Simulation summary

When a sheet of InTe (on the lattice of InSe) is calculated with DFT-r2SCAN, the lowest optical phonon at the zone centre (negative if imaginary) is 33.00 cm⁻¹.

When orthorhombic SbNO in I2$_1$2$_1$2$_1$ (-3% strain applied along the [001] axis) is calculated with DFT-r2SCAN, the hole mass (harmonic mean over directions) is 2.867 m_e, the energy relative to the unstrained cell is 0.833 meV/atom and the uniaxial stress, positive in tension is -0.440 GPa.

We ran v2-sregTM on tetragonal EuZnSbF in P4/nmm and found that its density of states within about 0.2 eV of the Fermi level is 2.134 states/eV per atom, its spin polarisation near the Fermi level is 98.86 % and its largest spin moment on one atom is 6.554 μB.

When cubic CsPbCl3 in Pm-3m (-3% biaxial strain in the (001) plane, other dimensions held) is calculated with SCAN, the hole mass (harmonic mean over directions) is 0.167 m_e, the energy relative to the unstrained cell is 16.46 meV/atom and the mean in-plane stress, positive in tension is -2.429 GPa.

When orthorhombic Mg$_2$La$_3$AlO$_8$ in Amm2 is calculated with DFT-PBEsol, the volume is 12.7 Å³/atom.

When triclinic WSn$_2$S$_4$Se$_2$ in P$\bar{1}$ (ordered variant in C2/m) is calculated with DFT-HSE06, the computed band gap is 0.00 eV.

When tetragonal Cu$_2$AlIn$_5$P$_4$S$_4$ in I$\bar{4}$2m is calculated with MACE-MPA-0 (machine-learned potential), the lowest optical phonon at the zone centre (negative if imaginary) is 59.17 cm⁻¹.

We ran r2SCAN-L on InGa3As3Bi in R3m (remark: doubtful: it includes the strain energy of another functional's geometry) and found that its energy of formation is -0.21 eV/atom.

We ran DFT-r2SCAN on orthorhombic Au$_6$Sn$_2$Bi$_3$Sb in Amm2 (-0.8% strain applied along the [001] axis) and found that its computed band gap is 0.00 eV.

We ran AM05 on Si5S6 in C2/m and found that its density of states within about 0.4 eV of the Fermi level is 0.300 states/eV per atom.

When triclinic ScAgSn$_2$Se$_4$ in P$\bar{1}$ (ordered variant in P$\bar{1}$) is calculated with DFT-r2SCAN (remark: doubtful), the hole mass (harmonic mean over directions) is 0.339 m_e.

We ran PET-OMat-S (machine-learned potential) on Ir5CoAl4 in P4/mmm and found that its bulk modulus is 230 GPa.

When unstrained Ga2Se3 (β, Cc) is measured, the band gap is 1.98 eV (300 K, electrical). When monoclinic Ga$_2$Se$_3$ (-1% strain applied along the [001] axis) is calculated with DFT-PBEsol, the computed smallest direct gap is 1.036 eV.

We ran DFT-r2SCAN on orthorhombic Cu$_5$Ir in Amm2 and found that its density of states within about 0.2 eV of the Fermi level is 0.524 states/eV per atom.

When orthorhombic YCl$_3$ in Pmmn is calculated with HSE06+D3, the computed band gap is 4.97 eV.

When rhombohedral ZrTiNi$_2$Si$_2$ in R3m is calculated with OFR2, the mean electron mass is 0.84 m_e.